Within r²SCAN molecular dynamics, the recoil ejection of Sr from the surface of bare tetragonal SrTiO3(001), SrO-ended (kick along the outward normal to the Sr atom, which has 8 Sr-O bonds to the surface and lies 0.19 Å below the highest atom, 1.21 nm² cell at 0 K, one trajectory after a recoil of 11.77 eV) is found to have a normal kinetic energy of the Sr atom at 10.14 fs of 11.10 eV, a normal kinetic energy of the Sr atom at 21.35 fs of 9.69 eV, a normal kinetic energy of the Sr atom at 33.5 fs of 7.98 eV, a normal kinetic energy of the Sr atom at 44.71 fs of 6.31 eV, a normal kinetic energy of the Sr atom at 60.47 fs of 4.08 eV and a normal kinetic energy of the Sr atom at 78.47 fs of 2.42 eV.